{"compound": "Mo3B2", "space_group": "P4/mbm, #127", "system": "(3 0 1)-oriented surface", "method": "r²SCAN", "surface energy [J m-2]": 3.1}
{"compound": "BaRu2O6", "space_group": "P-31m, #162", "method": "r²SCAN, with HSE06's ε∞", "highest optical phonon frequency for q → 0 including the nonanalytic term [1/cm]": 694, "static birefringence Δn(0)": 1.37}
{"compound": "Cu2Cd Laves phase", "space_group": "P63/mmc, #194", "method": "r²SCAN", "shear modulus [GPa]": 32.7, "tensile modulus [GPa]": 89.9}
{"compound": "Mo2Zn3Ga", "space_group": "P63/mmc, #194", "system": "(11-22)-oriented surface", "method": "r²SCAN", "work function φ [eV]": 4.5}